DFT results

When C$_{10}$H$_{8}$Br$_{2}$Fe (P2$_{1}$) (at 2 GPa) is calculated with r2SCAN+rVV10, the theoretical band gap is 3.06 eV.

We ran MACE-MPA-0 (machine-learned potential) on In$_{3}$P$_{6}$Sc$_{2}$Y (P3m1) and found that its shear modulus (Hill average) is 34.84 GPa, its Young's modulus (Hill average) is 92.03 GPa, its elastic constant C11 is 141.1 GPa, its elastic constant C12 is 56.34 GPa, its elastic constant C13 is 59.97 GPa and its elastic constant C33 is 135.5 GPa.